{"formula": "4H-SiC", "case": "pair made of the O interstitial and the O interstitial (O_i–O_i), 4H polytype, charge -2, Cs symmetry, atom: the defect's O nearest to Si, with 4 Si as neighbours", "xc": "r2SCAN", "Einstein frequency along the stiffest axis (all other atoms fixed) [cm⁻¹]": 722, "Einstein wavenumber along the intermediate principal axis (all other atoms fixed) [cm⁻¹]": 572, "single-atom vibrational frequency in the softest direction with all other atoms frozen [cm⁻¹]": 507}
{"formula": "β-Si3N4", "sg": "P6_3/m", "case": "pair made of a C dopant on a Si site and an O dopant on a N site (CSi–ON), charge -1, C1 symmetry, atom: the defect's O, with 2 Si as neighbours", "xc": "r2SCAN", "Einstein frequency along the stiffest axis (all other atoms fixed) [cm⁻¹]": 924, "Einstein wavenumber along the intermediate principal axis (all other atoms fixed) [cm⁻¹]": 501, "single-atom vibrational frequency in the softest direction with all other atoms frozen [cm⁻¹]": 319}
{"formula": "diamond cubic Si", "case": "pair made of substitutional C and substitutional Sb (CSi–SbSi), charge 0, C3v symmetry, atom: the defect's C, with 3 Si as neighbours", "xc": "r2SCAN", "Einstein frequency along the stiffest axis (all other atoms fixed) [cm⁻¹]": 628, "Einstein wavenumber along the intermediate principal axis (all other atoms fixed) [cm⁻¹]": 617, "single-atom vibrational frequency in the softest direction with all other atoms frozen [cm⁻¹]": 275}
{"formula": "monoclinic HfO2", "case": "N dopant on an O site (NO), charge -1, at a 4-fold site of O, C1 symmetry, atom: the defect's N, with 4 Hf and 2 O as neighbours", "xc": "HSE06 at r2SCAN's lattice", "Einstein frequency along the stiffest axis (all other atoms fixed) [cm⁻¹]": 672}
{"formula": "α-quartz SiO2", "case": "pair made of a Sn dopant on a Si site and the O self-interstitial (Sn_Si–O_i), charge -2, C1 symmetry, atom: the defect's O, with 2 Si and 1 Sn as neighbours", "xc": "r2SCAN", "Einstein frequency along the stiffest axis (all other atoms fixed) [cm⁻¹]": 690, "Einstein wavenumber along the intermediate principal axis (all other atoms fixed) [cm⁻¹]": 588, "single-atom vibrational frequency in the softest direction with all other atoms frozen [cm⁻¹]": 323}